Calculated properties

At the r2SCAN+rVV10 on rev-vdW-DF2 geometries level, an ordered monolayer of the thiol C7H8S (R-SH → RS* + H*, R = benzyl, H* on a surface anion) on bare α-Al2O3(0001) (3.41 molecules per nm², 2 per cell) (remark: not checked against measurements) shows a reaction energy per molecule (from the uncoated surface and the gas, negative if favourable) of -2.16 eV.

At the HSE06-D3(BJ)//r2SCAN+rVV10 with a ωB97M-V cluster correction level, the etch step (*Si)2(*SiF)SiF + CF2(g) → (*Si)(*SiF)SiF-CF2-*Si (CF2 inserting into the Si-Si back bond) on Si(100)-(2×1):F with one F per dimer atom (cell area 1.18 nm²) (remark: r2SCAN+rVV10 missed its lab check on barriers; a barrierless path may exist; a lower path may exist) shows an activation barrier (from the adsorbed state) of 0.66 eV, a transition-state energy (relative to the separated reactants) of 0.41 eV, a reverse barrier of 2.02 eV and an overall barrier (largest rise from any state to a later one) of 0.66 eV.

At the PBE0-D3(BJ)/SMD//B3LYP-D4 level, the oxidation of the In–Sb bond in the InSb cluster model In(OH)2(H2O)-SbH2 by Br2 in aqueous solution (explicit solvation by 3 extra waters, 1 molar etchant, oxidation in more than one elementary step) (remark: this method missed its lab check; the change with temperature is unreliable; the metal has fewer neighbors than in many solids, so may react far more easily than its film; the metal may hold too few waters; ωB97M-V's barriers on metals are below measured ones) shows a log10 of the Eyring rate per bond in s⁻¹ (80 °C, 1 mol/L of etchant) of 9.4.

At the r2SCAN+rVV10 level, the etch step (*Ge)2GeCl2 → the surface without it + GeCl2(g) (GeCl2 leaving; once the site has reacted with 1 HCl) on Ge(100)-(2×1):H with one H per dimer atom (cell area 1.28 nm²) (remark: the saddle may be that of another motion) shows a change in the cell's outward dipole (at the transition state, from the surface before the step) of -0.27 e Å.

At the optB86b-vdW on r2SCAN geometries level, Ca diffusion by exchange with a vacancy in AlTa2C (P63/mmc) (from substitutional Ca on the Al sublattice plus an Al vacancy, the most stable pair having Ca on an Ta site) (remark: the same calculation in r2SCAN missed its lab check; an upper bound) shows an activation energy of diffusion at a fixed vacancy concentration of 0.81 eV.

According to PBEsol (partly with r2SCAN force constants) + T-matrix, Co_Si in 4H-carborundum (4H structure, defect on Si_h with net charge -2 and 3 unpaired electrons) (remark: not checked against measurements; the defect's scattering is probably a little low; a charged defect's resonance can depend on the cell's size; leaves out scattering by the defect's spin or reorientation; from a small supercell, whose images affect the defect strongly) has a lowest resonant phonon-scattering frequency (sharp or broad, from the scattering phase shifts) of 5.7 THz.

According to RPBE//rev-vdW-DF2, the dissociation of adsorbed Ta(CO)2 to adsorbed Ta(CO) and CO on N-terminated ε-TaN(10-11) (remark: this method puts whole depositions too far uphill) has a reaction energy (each species adsorbed separately) of 0.92 eV.

According to r2SCAN+rVV10, Tm-substituted polar orthorhombic HfO2 with Tm on 6.25% of cation sites and 1.56% of the O sites vacant to compensate it (stress-free, single Hf30Tm2O63 special quasirandom structure, collective polarization reversal through the Pbcm intermediate with oxygen crossing the cation planes) (remark: 4f levels left out) has a volume per cation site (at the transition state) of 32.68 Å³ and a computed band gap (at the transition state) of 3.70 eV.

At the RPBE//r2SCAN+rVV10 level, the reaction Sn* + 4 F* + 4 SiBr4(g) → Sn vacancy + SnBr4(g) + 4 SiFBr3(g) at a top Sn atom (originally bonded to 6 F) on SnF4(001) (1.65 nm² cell) (remark: r2SCAN+rVV10 missed its lab check on which materials etch) shows an overall reaction energy per atom removed of -2.42 eV.

According to r2SCAN+rVV10, the etch step (*N)SiF3 + COF2(g) → *N(COF) + SiF4(g) (COF2 breaking the last Si-N back bond; once the site has reacted with 2 HF; the site also has a dative bond) on β-Si3N4(0001) with 6.0 NH2 and 6.0 NH per nm² (1.50 nm² cell) (remark: other bonds change too; the reference surface relaxed to a lower form) has a computed gap of the thin slab with its surface states (after the step, with any gaseous product gone) of 3.99 eV.

According to PBEsol on rescaled r2SCAN geometries, C bound to the Hf vacancy in hafnium(III) nitride (HfN) (Fm-3m) (remark: not checked against measurements) has a log10 of the vacancies per host atom needed to trap half of the C (100 °C) of -11.4, a log10 of the vacancies per host atom needed to trap half of the C (400 °C) of -6.3 and a log10 of the vacancies per host atom needed to trap half of the C (800 °C) of -3.9.

According to PBEsol ΔSCF on r2SCAN+rVV10 geometries, a Cl atom (bonded to Al; one of 2 alike) of intact adsorbed AlMeCl2 on Ru(0001), with a full layer of H in fcc hollows (coverage 0.99 per nm²) (remark: its lab check passed, but had no case like this) has a core-level Cl 2p3/2 binding energy (from the Fermi level, calibrated to one measured line) of 198.02 eV.

According to DFT-r2SCAN, an In atom (bonded to 5 O; to 6 O without the defect; 2.36 Å from the defect) at an O vacancy (charge +2; the missing O was bonded to 4 In; nearest metals In at 2.4 Å, In at 2.4 Å, In at 2.5 Å, In at 2.6 Å and Zn at 3.7 Å) in In-Zn-O in the amorphous phase (In:Zn at. ratio 5:1) (remark: not checked against measurements; a learned potential made the glass; without the cell's charged background, about 0.2 eV higher per unit of positive charge; with the core hole its sign may differ) has an initial-state In 1s binding-energy shift (relative to its element's mean in the defect-free film) of -0.04 eV and an initial-state In 1s binding-energy shift (relative to the same atom without the defect) of 0.62 eV.

According to HSE06 ΔSCF, an O atom (bonded to 4 La at 2.27 to 2.55 Å; 4.4 Å from the defect's centre; 5.0 Å into the amorphous La2O3 from the interface) at an O vacancy (charge 0; 3.5 Å into the amorphous La2O3 from the interface) in a stack of amorphous La2O3/amorphous HfO2 heterostructure (remark: atoms' shifts narrowly missed their lab check; one small model of the interface; includes a wider rearrangement of the stack; atoms move off their sites; the atoms were relaxed in a higher electronic state) has a core-level O 1s binding-energy shift (relative to the same atom without the defect) of 0.04 eV.

At the RPBE//r2SCAN+rVV10 level, the removal of one surface atom as CuCl(g) on surface formed by adsorbing HCl on bare Cu2O(111) at an areal density of 4.8 nm⁻² (1.24 nm² supercell) (remark: not checked against measurements; a rebuilt layer, which a real surface needn't reach; an upper bound) shows a removal energy (at the easiest site found, with any ligands taken from the surface) of 1.71 eV.

At the ωB97M-V/C-PCM//B3LYP-D4 with no outer waters and a literature proton hydration energy level, the acid dissociation [Cr(C4H4O6)(H2O)4]⁺(aq) ⇌ [Cr(C4H3O6)(H2O)3](aq) + H2O + H⁺(aq) (ligand, in any protonation state: L-tartrate) (remark: the same calculation in ωB97M-V/SMD missed its lab check) shows a pKa at 25 °C of -4.3.

At the DFT-HSE06 level, F on O's site next to Zr on Si's site in alpha-quartz SiO2 (P3221) (charge 0, spin 1/2, about C1 symmetry, nucleus: F with 1 Si at 1.69 Å and 1 Zr at 2.24 Å, part of the defect, 2.24 Å from the atom with the most spin) (remark: this charge is never the stable one; in a test radical the isotropic part was over 25% off the all-electron value) shows a principal ¹⁹F hyperfine value (smallest in size) of 400 MHz, a principal ¹⁹F hyperfine value (middle in size) of 408 MHz, a principal ¹⁹F hyperfine value (largest in size) of 772 MHz and a core-polarization part of the isotropic ¹⁹F hyperfine coupling of -74.1 MHz.

At the DFT-r2SCAN level, an O atom (bonded to 4 Zn; 3.81 Å from the defect) at interstitial H (charge -1; as a hydroxyl; nearest metals Zn at 2.2 Å, In at 2.5 Å, Zn at 2.5 Å, Zn at 2.6 Å and Zn at 2.7 Å) in In-Zn-O in the amorphous phase (In:Zn at. ratio 1:2) (remark: not checked against measurements; a learned potential made the glass; it may ionize in a larger cell; metals trap two of the electrons, and in HSE06 such forms are almost never as stable as charge +1; includes a lasting rearrangement of the glass; without the cell's charged background, about 0.2 eV higher per unit of positive charge; with the core hole its sign may differ) shows an initial-state O 1s binding-energy shift (relative to its element's mean in the defect-free film) of 0.40 eV and an initial-state O 1s binding-energy shift (relative to the same atom without the defect) of 0.22 eV.

At the HISS level, O vacancy with 2 added F atoms near the amorphous HfO2/amorphous SiO2 interface (within non-crystalline HfO2, 2.7 Å from interface no. 1) (remark: one site in one model; includes a wider rearrangement of the stack; not checked against measurements) shows a binding energy (positive if bound) relative to 2 free F atoms (charge 0 before and after) of 12.43 eV and a binding energy (positive if bound) relative to 2 free F atoms (Fermi level at the CBM of amorphous HfO2) of 12.43 eV.

According to harmonic transition-state theory on r2SCAN+rVV10//rev-vdW-DF2, the reaction AlH2(acac)* → AlH2* + acac* on Al/Cu-terminated η2-CuAl(001) (axes b < c < a) (acac: acetylacetonate) (remark: the same calculation in rev-vdW-DF2 missed its lab check on barriers; no saddle was found on the path) has a log10 of the forward rate constant in s⁻¹ (200 °C) of 0.9, a log10 of the forward rate constant in s⁻¹ (300 °C) of 3.6, a log10 of the forward rate constant in s⁻¹ (400 °C) of 5.6, a log10 of the backward rate constant in s⁻¹ (300 °C, per site at unit coverages) of 9.4 and a log10 of the reaction probability per collision from the gas (300 °C) of 0.0.

According to rev-vdW-DF2, cyclo[CCHCHCHCH] adsorbed on Si-terminated IrSi(011) (axes b < a < c) precovered with 15.3 Si per nm² (1.57 nm² cell) (remark: the surface itself rearranges; an adsorbed state may be short-lived; the layer is metastable) has a net Bader charge on the adsorbate of -1.30 e, a work function change on adsorption of -0.21 eV and a highest harmonic wavenumber of the adsorbate of 3130 cm-1.

At the r2SCAN+rVV10 level, the reaction Al(CF3COO)2* + F* + CF3COOH(g) → Al(CF3COO)3* + HF(g) at the added Al atom (originally bonded to 5 F) on α-AlF3(01-12) with one added AlF3 unit (1.92 nm² cell) (remark: not checked against measurements; a state may be metastable) shows a reaction energy of the ligand's uptake of 0.03 eV.

According to ωB97M-V/SMD//B3LYP-D4, the Si-Si bond of the SiGe cluster model SiF3-Si(SiH3)2GeH3 undergoing oxidation by peroxyacetic acid in aqueous solution (explicit solvation by 3 extra waters, 1 molar etchant, oxidation in more than one elementary step) (remark: this method missed its lab check) has a Gibbs energy barrier at 25 °C (largest rise from the reactants or any minimum reached first) of 42.8 kJ/mol, a log10 of the Eyring rate per bond in s⁻¹ (25 °C, 1 mol/L of etchant) of 5.3 and a log10 of the second-order Eyring rate constant per bond in L mol⁻¹ s⁻¹ (25 °C, dilute limit) of 5.3.

At the r2SCAN with half a core hole level, an O atom (neighbours Ga at 1.80 Å (which has 4 O), Ga at 1.86 Å (4 O), Zn at 2.05 Å (5 O); 3.01 Å from the defect) at an O vacancy (charge 0; the missing O was bonded to 1 In and 2 Ga; nearest metals Ga at 1.8 Å, In at 1.8 Å, Ga at 2.8 Å, Ga at 3.3 Å and Zn at 3.3 Å) in In-Ga-Zn oxide (amorphous, 1:3:2 metal atomic ratio) (remark: such values missed their lab check; a learned potential made the glass) shows a shift of the onset of the O K-edge absorption (relative to the same atom without the defect) of -0.56 eV and a shift of the centroid of the O K-edge absorption (relative to the same atom without the defect) of 0.46 eV.

According to RPBE on r2SCAN geometries, bismuth in place of an tantalum atom in amorphous Cu50Ta50 (sample mean, one value per site) (remark: not checked against measurements; a learned potential made the glass; some hops end in hardly any well; only 2 sites gave a value; sites were chosen for an easy hop of the host's atom) has a barrier to hop into a neighbouring Ta vacancy of 0.19 eV.

According to optB88-vdW on rev-vdW-DF2 geometries, an ordered monolayer of the alcohol C18H38O (R-OH → RO* + ½ H2, R = octadecyl) on bare Au(111) (3.92 molecules per nm², 2 per cell) (remark: not checked against measurements; without the herringbone reconstruction) has a reaction energy per molecule (from the uncoated surface and the gas, negative if favourable) of -1.26 eV.

At the DFT-HSE06 level, S substituted for the threefold-coordinated N of a dangling bond backed by three Ga, near the interface of SiO2 with the polar faces of Al0.25Ga0.75N (1.1 Å deep in Al0.25Ga0.75N, interface 2, N-face (000-1) Al0.25Ga0.75N/SiO2) (remark: one site in one model; not checked against measurements) shows a passivation reaction energy (negative if exothermic) exchanging atoms with orthorhombic S8 and N2 molecules (Fermi level at mid-gap of Al0.25Ga0.75N) of -0.95 eV.

At the transition-state theory with Eckart tunneling on CCSD(T)//ωB97X-D3(BJ) level, the gas-phase protolysis Pt(CH3)I(CO)2 + HI → PtI2(CO)2 + CH4 (remark: the same calculation in ωB97M-V missed its lab check on rates; its basis overbinds saddles with such heavy atoms, so the barrier is probably too low) shows a log10 of the rate constant in cm³ molecule⁻¹ s⁻¹ (100 °C, high-pressure limit) of -25.8, a log10 of the rate constant in cm³ molecule⁻¹ s⁻¹ (200 °C, high-pressure limit) of -23.3, a log10 of the rate constant in cm³ molecule⁻¹ s⁻¹ (300 °C, high-pressure limit) of -21.6 and a log10 of the rate constant in cm³ molecule⁻¹ s⁻¹ (400 °C, high-pressure limit) of -20.4.

At the r2SCAN+rVV10 level, In-doped wurtzite GaN with In on 8.33% of cation sites ((0001) film with ε_xx = ε_yy = +2% in the film plane, one Ga44In4N48 SQS supercell, all dipoles reversed together via the layered hexagonal structure) shows a volume per cation site (at the transition state) of 22.72 Å³, a c/a ratio (at the transition state) of 1.499 and a computed band gap (at the transition state) of 1.89 eV.

According to HSE06 ΔSCF on r2SCAN+rVV10 geometries, an F atom (in C4F5; bonded to C; F-C 1.31 Å; one of 2 alike) of reacted hexafluorobutadiene (split into F (on Hf) and C4F5 (on O)) on hydroxylated m-HfO2(-111) surface with terminal OH, bridging OH and H2O coverages of 2.3, 2.3 and 2.3 nm⁻² (surface coverage 0.76 nm⁻²) (remark: its lab check passed, but had no case like this; other products may be lower) has a core-level F 1s binding energy (from the vacuum level of the adsorbate-free surface, calibrated to one measured line) of 693.06 eV.

At the rev-vdW-DF2 level, surface decomposition of CH3I* to CH3* + I* on the Al termination of NiAl(100) (remark: not checked against measurements) shows a reaction energy (each species adsorbed separately) of -2.38 eV.

According to DFT-HSE06, Mn_Zn in wurtzite zinc monoxide (charge 0, spin 5/2, about C3v symmetry, nucleus: Zn with 4 O at 1.97 to 1.98 Å, 3.23 Å from the atom with the most spin, mean of 9 alike) (remark: the isotropic part lacks core polarization) has a principal ⁶⁷Zn hyperfine value (smallest in size) of 0.37 MHz, a principal ⁶⁷Zn hyperfine value (middle in size) of 0.54 MHz and a principal ⁶⁷Zn hyperfine value (largest in size) of 0.86 MHz.